Calculated properties

trigonal Cd₂STe (P3m1) by GGA-PBEsol → calculated density 5.447 g cm⁻³, average nearest-neighbor distance 2.600 Å, length of lattice vector a 4.352 Å, c-axis lattice parameter 7.147 Å, mean distance d_avg of the 4 nearest atoms from the Cd site 2.676 Å
hexagonal AlTi₄N₂S (P6̄m2) by r²SCAN → ΔEf -1.51 eV atom⁻¹